Computed values

Q: What does r²SCAN+rVV10 give for BeZn3At8 (space group C2) (remark: doubtful: it includes the strain energy of another functional's geometry)?
A: The energy of mixing from BeAt2 and ZnAt2 in the Ibam structure is 4.035 meV/atom.

Task: estimate the optB86b-vdW result for monoclinic Be3ZnAt8 (space group C2) (remark: doubtful: it includes the strain energy of another functional's geometry).
Answer: energy of mixing from BeAt2 and ZnAt2 in the Ibam structure 4.332 meV/atom